Computed values

Crystal & Symmetry & Functional & Remark & Result \\
\hline
CdY2PbO6 & R3 & PBEsol & - & frequency of the lowest Γ-point optical mode (negative values denote imaginary frequencies) 99.51 cm-1; mean high-frequency relative permittivity 5.246; directionally averaged long-wavelength refractive index 2.290 \\
Ba2CN2O & R-3m & MS1 & - & mean atomic volume 20.6 Å³/atom \\
Na6OTe2 & P-3m1 & PBEsol & without LO-TO splitting & highest optical phonon frequency at Γ 364 cm-1 \\
In5P2AsSb2 & I-4m2 & GAM & - & frequency of the lowest Γ-point optical mode (negative values denote imaginary frequencies) 37.74 cm-1 \\